DFT (PBEsol) gives Co1 O2 Zn1 (Pmmm, No. 47) a bulk modulus of 198 GPa.
PET-OMat-S (machine-learned potential) gives Fe4RhGa5 (P4/mmm) a bulk modulus of 165 GPa.
DFT-LDA gives Li (I4/mmm, No. 139) a bulk modulus of 15 GPa. As measured, Li (Im-3m) has a bulk modulus of 11.6 GPa (isothermal).
SG4 gives anatase-type SnO₂ (I4₁/amd, No. 141) a bulk modulus of 151 GPa. In the lab, SnO2 (rutile, P42/mnm) shows a bulk modulus of 218 GPa (K' assumed 7).